Simulation summary

Formula, System, Method, Remark, Result
"WF6 adsorbed on Ge(100)-(2×1), with one H on each dimer atom", "coverage 0.78 per nm², intact", r2SCAN+rVV10, "not checked against measurements; the gap nearly closes, so it's sensitive to the cell and method", adsorption energy (negative if bound) -0.35 eV
"SF6 adsorbed on fluorinated monoclinic HfO2(001), with 7.6 bridging F per nm²", "coverage 0.95 per nm², intact", r2SCAN+rVV10 in VASP, "not checked against measurements; one of several forms of this termination; the surface is metastable, as it has a lower form", adsorption energy (negative if bound) -0.43 eV
Al(CH3)3 on H-capped Si(110) (one H per top Si), "molecular adsorption, coverage 0.80 nm⁻²", RPBE-D3//r2SCAN+rVV10, "not checked against measurements; counts from the monomer, though the vapour can be largely dimers", adsorption energy (negative if bound) -0.41 eV
"tricarbonyl(2,3-dimethylbutadiene)ruthenium adsorbed on amorphous SiO2 with 2.1 OSiMe3 and 2.1 OH per nm²", "molecular adsorption, coverage 0.69 nm⁻²", r2SCAN+rVV10, "not checked against measurements; one small patch, and a learned potential made the glass; the surface is metastable, as it has a lower form", adsorption energy (negative if bound) -0.75 eV
NH3 adsorbed on the Rh(111) surface precovered with 6.0 × 10^14 NH/cm², A = 1.01 nm², rev-vdW-DF2, this method missed its lab check on clean surfaces, adsorption energy (negative if bound) -0.69 eV; change in adsorption energy from the clean surface (positive if weaker) 0.45 eV
"atomic O adsorbed on hydroxylated α-Al2O3(0001), with 5.1 terminal OH and 5.1 bridging OH per nm²", coverage 0.73 per nm², r2SCAN+rVV10, not checked against measurements; a bond of the surface opens, adsorption energy (negative if bound) -1.89 eV; adsorption energy (against half a free O2 molecule) 0.95 eV
CH3I adspecies on the Al termination of Al3Ta(110), -, rev-vdW-DF2, this method missed its lab check, "adsorption energy (negative if bound) -0.47 eV; formation energy (against CH4(g), HI(g) and H2(g)) 0.19 eV"
"SiH4 adsorbed on bare θ-TaN(0001), ending in Ta", "coverage 1.12 per nm², intact", r2SCAN+rVV10, "this method missed its lab check; the surface is metastable, as it has a lower form; at best metastable, as a reacted form is lower in r2SCAN+rVV10", adsorption energy (negative if bound) -3.30 eV
AlH(CH3)2 adsorbed on the mixed aluminum/scandium-terminated (111) face of Al3Sc already carrying 16.4 aluminum adatoms per square nanometer, A = 1.16 nm², r2SCAN+rVV10//rev-vdW-DF2, the same calculation in rev-vdW-DF2 missed its lab check on clean surfaces; the surface itself rearranges; the layer rearranges into a lower form than its reference; an adsorbed state may be short-lived, adsorption energy (negative if bound) -1.61 eV; change in adsorption energy from the clean surface (positive if weaker) 0.20 eV
Co(CO)4 adsorbed on the Si-terminated CoSi2(111) surface precovered with 16.1 Si atoms/nm², A = 1.12 nm², RPBE//rev-vdW-DF2, the same calculation in rev-vdW-DF2 missed its lab check on clean surfaces, adsorption energy (negative if bound) -0.54 eV; change in adsorption energy from the clean surface (positive if weaker) 0.04 eV
H2 on the (0001) surface of ruthenium precovered with 6.9 chlorine atoms per nm², A = 1.02 nm², optB88-vdW//rev-vdW-DF2, the same calculation in rev-vdW-DF2 missed its lab check on clean surfaces, adsorption energy (negative if bound) -0.07 eV
SiMe3(NMe2) adsorbed on β-Si3N4(0001) with 6.0 NH2 and 6.0 NH per nm², "coverage 0.67 per nm², intact", RPBE-D3//r2SCAN+rVV10, not checked against measurements, adsorption energy (negative if bound) -0.57 eV
NH3 adsorbed on Mo(110) precovered with 7.1 F per nm², 1.12 nm² cell, optB88-vdW//rev-vdW-DF2, the same calculation in rev-vdW-DF2 missed its lab check on clean surfaces, adsorption energy (negative if bound) -1.12 eV; change in adsorption energy from the clean surface (positive if weaker) 0.00 eV
substrate-free MoS2 monolayer with sulfur vacancies on 1/16 of its top-face S sites and adsorbed NH3, "molecular adsorption, coverage 0.72 nm⁻²", RPBE-D3//r2SCAN+rVV10, not checked against measurements, adsorption energy (negative if bound) -0.15 eV
N2H4 on an initially clean (10-10) surface of AlN, "molecular adsorption, coverage 1.08 nm⁻²", ωB97M-V//r2SCAN+rVV10, not checked against measurements, adsorption energy (negative if bound) -2.58 eV
N2/Ir(111), -, optB88-vdW//rev-vdW-DF2, the same calculation in rev-vdW-DF2 missed its lab check, adsorption energy (negative if bound) -0.60 eV; formation energy (against NH3(g) and H2(g)) 0.95 eV